First-principles data

formula; space group; functional; energy of mixing from ZnSiO3 and ZnSnO3 in the Amm2 structure [meV/atom]
Sn2Zn3SiO9; C2, #5; HSE; -7.391